With rev-vdW-DF2, we obtain for Si3H8 on Ru/Si-terminated CsCl-type RuSi(110) precovered with 12.3 O atoms per square nanometre (in-plane cell area 0.97 nm²) (remark: the surface itself rearranges; the layer rearranges into a lower form than its reference; an adsorbed state may be short-lived; it may split as it lands; the layer has a lower arrangement that the search missed; the search may have missed a lower arrangement of the layer; may include a further rebuilding of the surface) a smallest bond length between H of the adsorbate and Ru of the surface of 1.98 Å, a max. Si-H bond length (adsorbate) of 1.57 Å and a longest Si-Si bond length in the adsorbate of 2.36 Å.
Calculations on H2(ads) on Ru(10-15) at a preadsorbed DMBD coverage of 1.8 nm⁻² (1.69 nm² cell, dmbd: 2,3-dimethylbutadiene) with rev-vdW-DF2 (remark: an adsorbed state may be short-lived; it may split as it lands) yield a smallest bond length between H of the adsorbate and Ru of the surface of 1.73 Å and a H–H bond length in the adsorbate of 0.96 Å.